DFT-PBEsol run on CuAl2 (space group I4/mcm), randomly placed Ag atoms on Al sites, 2.9 per 100 lattice sites, or 4% of the Al sites finished: smallest nearest-neighbour separation between silver atoms = 3.13 Å, shortest Ag–Cu distance = 2.65 Å, shortest Ag–Al distance = 2.65 Å, smallest nearest-neighbour separation between copper atoms = 2.38 Å, shortest Cu–Al distance = 2.48 Å, smallest nearest-neighbour separation between aluminum atoms = 2.68 Å
DFT-PBEsol run on Rh (space group Fm-3m, #225), random distribution of Ag on the Rh sublattice, N_defects/N_sites = 12.0/100 finished: smallest nearest-neighbour separation between silver atoms = 2.67 Å, shortest Ag–Rh distance = 2.66 Å, smallest nearest-neighbour separation between rhodium atoms = 2.56 Å